Compound & Space group & Functional & Result \\
\hline
Sc2PtAs & Amm2 & r²SCAN & resistivity times mean free path along worst axis 34.3 ×10⁻¹⁶ Ω m² \\
Zr2Ir12Si7 & P-3 & r²SCAN & permittivity at 633 nm (ε1) 8.4; permittivity at 633 nm (ε2) 25 \\
SmMn2Si2 & I4/mmm & r²SCAN & colour CIELAB (L*) 76; colour CIELAB (a*) -4; colour CIELAB (b*) 2; colour CIELAB (C*) 5 \\
La2ScCrS6 & P21/c & r²SCAN & calculated least direct gap 1.40 eV \\
LaPdCuSi2 & I-4m2 & r²SCAN & states at the Fermi level per eV per atom of its element (La 5d) 0.51; states at the Fermi level per eV per atom of its element (La 4f) 0.077; states at the Fermi level per eV per atom of its element (Pd 4d) 0.22; states at the Fermi level per eV per atom of its element (Cu 3d) 0.12; states at the Fermi level per eV per atom of its element (Si 3p) 0.31 \\
NaAl(SO4)2 & C2/m & r²SCAN & elastic constant (C46) -16.3 GPa \\
C10H22O2Sn & P-1 & r2SCAN+rVV10 & energy above hull 85 meV/atom; cohesive energy 4.22 eV/atom; density 1.65 g/cm³; formation energy with spin-orbit coupling -0.284 eV/atom \\
Ba2Pd6SnB & R-3m & r²SCAN & wavelength (dip in reflectance) 740 nm; reflectance (dip in reflectance) 41 % \\